DFT results

1. monoclinic Cd$_2$Sn$_2$As$_3$P (C2): r²SCAN+rVV10 r2SCAN phonon thermal conductivity in the a direction at 300 K from Boltzmann transport theory 8.61 W/m·K, b-axis κ$_l$ at T = 300 K obtained by solving the BTE with the r²SCAN functional 8.38 W/m·K, c-axis phonon thermal conductivity κ$_{ph}$ at T = 300 K (Boltzmann transport equation, r²SCAN meta-GGA) 7.95 W/m·K, r2SCAN BTE mean free path Λ$_{50}$ at 50% thermal conductivity accumulation at 300 K 246.3 nm, Tr(κ$_L$)/3 of the isotopically pure material at 300 K (BTE, r2SCAN functional) 8.44 W/m·K, four-phonon scattering rate of heat-carrying phonons normalized to their total rate at 300 K (Boltzmann equation, r2SCAN functional) 19.0 %